Simulation summary

N on Si's site near the interface of SiO2 on Si(001) (model 2), a-SiO2 side of interface 1, d = 0.8 Å by r2SCAN meta-GGA (remark: one site in one model; one charge is only metastable; includes a wider rearrangement of the stack; the same calculation in HSE06 missed its lab check) -> transition level above valence band of Si (0/-1) -0.06 eV
interstitial H near the interface of Si4O5N2 on Si(001), 8.2 Å into the Si from interface 2, bonded to 2 Si at charge +1, bonded to 1 Si at charge -1 by HSE06 hybrid DFT (remark: one site in one model; a metastable level; its depth differs with its charge; this method missed its lab check) -> transition level above valence band of Si (0/-1) 0.76 eV, transition level below conduction band of Si (0/-1) 0.37 eV
(Si2O)≡Si• + S near the interface of HfO2/SiO2 on Si(001), d = 0.6 Å into Si, interface 1: upper Si(001)/SiO2 by HISS (remark: one site in one model; one charge is only metastable; a lower structure may be missing; the passivant also bonds to other atoms; a nearby site is lower; a lower state of another sort isn't counted; its rebonding leaves an atom further out short of a bond; the same calculation in HSE06 missed its lab check) -> transition level above valence band of Si (+1/0) -0.31 eV